RPBE run on Σ37 (610)[001] symmetric tilt grain boundary in fcc Cu (remark: not checked against measurements) finished: work of separation = 1.95 J/m²
r2SCAN run on the fcc Ir(111) / 3.5 Cl atoms per nm² / fcc Ir(111) junction, listed from the bottom up, close-packed rows parallel, the two leads twinned (remark: this method missed its lab check; an idealized interface; it has moments that may be an artifact) finished: work of separation (at the weakest cut) = 2.81 J/m²
PBEsol run on fcc Rh Σ5 (110)/(7-10)[001] ATGB (remark: not checked against measurements) finished: work of separation = 4.26 J/m²